DFT results

a shorted capacitor of tetragonal (P4mm) BaTiO3 (001) between RuO2-ended SrRuO3(001) electrodes, 21 cation planes thick, ending in BaO, cubic perovskite SrRuO3 strained to fit the film, abrupt single-domain model, at the interface that the polarization points away from; r2SCAN+rVV10 (remark: not checked against measurements); area-normalised count of contacts from film barium to electrode ruthenium 25.4 per nm²; shortest Ba(film)–Ru(electrode) distance 3.45 Å; average Ba(film)–Ru(electrode) contact distance 3.45 Å; area-normalised count of contacts from film barium to electrode strontium 6.4 per nm²; shortest Ba(film)–Sr(electrode) distance 3.97 Å; average Ba(film)–Sr(electrode) contact distance 3.97 Å